beta-carborundum, Co incorporated on the Si sublattice (CoSi), spin magnetic moments of 0 and 1 μB in charge states +1 and 0, respectively by DD-r²SCAN → mass-weighted displacement ΔQ between charge states +1 and 0 0.83 amu^½ Å, peak atomic displacement for the +1/0 charge-state pair 0.11 angstrom
In vacancy in the interface region of HfO₂ on In-terminated InAs(001), 3.5 Å into the InAs from interface 2, the lower cation-terminated (001) face of InAs against HfO2, at a site bonded to 4 As by HSE (remark: one site in one model; one charge is only metastable; the defect moves or rebonds away from this site; not converged with the cell's size; this method missed its lab check; includes rebonding) → mass-weighted displacement ΔQ between charge states +1 and -1 31.1 amu^½ Å